Simulation summary

1. monoclinic HfO2 (P21/c), F on O's site next to F on O's site, in its lowest form at each charge: DFT-HSE06 (remark: the supercell may bias an open shell's anisotropy; not checked against measurements) ΔE_form at ε_vol = -1.5% (hydrostatic), q = -1, EF at VBM -16 meV, ΔE_form at ε_vol = +1.5% (hydrostatic), q = -1, EF at VBM 29 meV, formation energy at -2% (001) biaxial strain relative to the unstrained crystal, charge state -1, Fermi level at the valence band maximum 12 meV, formation energy at +2% (001) biaxial strain relative to the unstrained crystal, charge state -1, Fermi level at the valence band maximum 12 meV, change in defect formation energy at -1% strain under uniaxial stress along [100], charge state -1, Fermi level at the VBM -35 meV, change in defect formation energy at +1% strain under uniaxial stress along [100], charge state -1, Fermi level at the VBM 37 meV